DFT results

r2SCAN+D3(BJ) gives Sb substituting for Sn in α-SnO in P4/nmm (1 in 16) a substitution energy E$_{sub}$ of 1.20 eV. DFT-r2SCAN predicts that the point defect F$_\text{O}$ (3-fold site) in γ-HMnO$_{2}$ in P2$_{1}$/c (1 out of 16) has a substitution energy E$_{sub}$ of -0.33 eV. MACE-MPA-0 (machine-learned potential) gives the point defect Sn$_\text{Bi}$ in hexagonal BiS$_{4}$Ta in P$\bar{6}$m2 (1 out of 4) (remark: doubtful: it includes the strain energy of another functional's geometry) a substitution energy E$_{sub}$ of -0.97 eV. DFT-PBE predicts that Al substituting for Sn in rock-salt SnTe in Fm-3m (1 in 16) (remark: doubtful) has a substitution energy E$_{sub}$ of 0.30 eV. DFT-PBEsol gives the point defect O$_\text{C}$ in rhombohedral CNZr$_{2}$ in R$\bar{3}$m (1 out of 7) a substitution energy E$_{sub}$ of -3.78 eV. RPBE gives Fe substituting for Cu in a sheet of CuC2N2S2 (1 in 5) (remark: not the ground state; doubtful: it includes the strain energy of another functional's geometry) a substitution energy E$_{sub}$ of -0.99 eV. DFT-PBE predicts that the point defect Al$_\text{Si}$ in hexagonal C$_{2}$SiW in P6$_{3}$mc (1 out of 8) (remark: doubtful: it includes the strain energy of another functional's geometry) has a substitution energy E$_{sub}$ of 0.12 eV. SevenNet-0 (machine-learned potential) gives the point defect Ni$_\text{Si}$ in tetragonal ditantalum silicide (Ta$_{2}$Si) in I4/mcm (1 out of 8) a substitution energy E$_{sub}$ of 0.98 eV. DFT-PBEsol predicts that N substituting for C in Hf2CH in R-3m (1 in 7) has a substitution energy E$_{sub}$ of -1.78 eV. PBE+D4 predicts that Cl substituting for O in RbTlO in P4/nmm (1 in 8) (remark: doubtful: it includes the strain energy of another functional's geometry) has a substitution energy E$_{sub}$ of -0.83 eV. DFT-PBE predicts that the point defect B$_\text{C}$ (next to 6 W) in trigonal C$_{2}$N$_{2}$TiW$_{3}$ in P3m1 (1 out of 8) (remark: doubtful: it includes the strain energy of another functional's geometry) has a substitution energy E$_{sub}$ of -0.36 eV. DFT-PBE predicts that the point defect Hf$_\text{Ta}$ in trigonal tantalum disilicide (TaSi$_{2}$) in P3$_{1}$12 (1 out of 9) (remark: doubtful: it includes the strain energy of another functional's geometry) has a substitution energy E$_{sub}$ of -0.33 eV.